DFT results

1. monoclinic zirconia [P21/c], substitutional N on the O site neighboring substitutional Ti on the Zr site (N_O–Ti_Zr), charge +2, spin 1/2, on the O site with 3 Zr at a mean 2.09 Å, about C1 symmetry, nucleus: Zr with 7 O at 2.02 to 2.29 Å, 3.07 Å from the atom with the most spin: PBEsol on HSE06 geometries (remark: hardly checked against measurements for such a metal; the isotropic part is numerically unsure by about 3 MHz; the isotropic part lacks core polarization) a_iso(⁹¹Zr) -22.6 MHz